{"compound": "half-Heusler ErNiSb", "space_group": "F-43m", "system": "-1.5% biaxial strain in the (001) plane", "method": "DFT-r2SCAN", "mean Fermi velocity [10⁵ m/s]": 1.153, "largest spin moment on one atom [μB]": 2.890}
{"compound": "LiVSe₂", "space_group": "R3̄m, #166", "method": "DFT-PBEsol", "volume [Å³/atom]": 17.9}
{"compound": "GaAlBP3", "space_group": "C2221", "method": "PW91", "mean electron effective mass [m_e]": 0.34}
{"compound": "MoRu₂", "space_group": "Fd3̄m, #227", "method": "PET-MAD-S 1.6 (machine-learned potential)", "volume [Å³/atom]": 14.8}
{"compound": "ordered W₀.₅Mo₀.₅SeTe", "space_group": "P2₁/m, #11", "system": "-0.8% biaxial strain in the (001) plane", "method": "DFT-PBE", "density of states within about 0.4 eV of the Fermi level [states/eV per atom]": 0.308}
{"compound": "AuInAsI", "space_group": "P3m1", "method": "PBEsol+D3", "density of states within about 0.2 eV of the Fermi level [states/eV per atom]": 0.523, "mean Fermi velocity [10⁵ m/s]": 4.849}
{"compound": "InBPAs", "space_group": "R3m, #160", "method": "PET-OMat-S (machine-learned potential)", "volume [Å³/atom]": 19.9}
{"compound": "B32 LiCd", "method": "DFT-PBEsol", "bulk modulus [GPa]": 43}
{"compound": "MgCdZn2S4", "space_group": "P3m1", "system": "+1.5% uniaxial strain along [11-20]", "method": "PBE+D3(BJ)+U", "volume [Å³/atom]": 21.2}
{"compound": "ordered Cd₀.₅Zn₀.₅In₂O₄", "space_group": "F4̄3m, #216", "system": "+0.75% uniaxial strain along [001]", "method": "DFT-PBE", "mean electron effective mass [m_e]": 0.16}
{"compound": "HfNb₃N₄", "space_group": "P6̄m2, #187", "method": "MACE-MPA-0 (machine-learned potential)", "formation energy [eV/atom]": -1.28}
{"compound": "ordered WS₀.₅Se₁.₅", "space_group": "P3m1, #156", "system": "+1% uniaxial strain along [1-100], other dimensions held", "method": "PBE+D3(BJ)", "calculated band gap [eV]": 0.80}
{"compound": "Na₄CaCS", "space_group": "P6̄m2, #187", "system": "+1.5% shear strain between [11-20] and [0001]", "method": "DFT-PBE", "energy relative to the unstrained cell [meV/atom]": 0.166, "shear stress [GPa]": 0.122}
{"compound": "BiRuO₃", "space_group": "P4mm, #99", "method": "rev-vdW-DF2", "volume [Å³/atom]": 12.8}
{"compound": "RbLaS₂", "space_group": "R3̄m, #166", "method": "DFT-PBEsol", "lowest optical phonon at the zone centre (negative if imaginary) [cm⁻¹]": 68.49, "mean electronic relative permittivity": 4.822, "long-wavelength refractive index (mean over directions)": 2.196, "birefringence (extraordinary less ordinary index)": -0.275}
{"compound": "CaMnFeP₂", "space_group": "I4̄m2, #119", "system": "+2% biaxial strain in the (001) plane", "method": "DFT-r2SCAN", "density of states within about 0.2 eV of the Fermi level [states/eV per atom]": 0.761}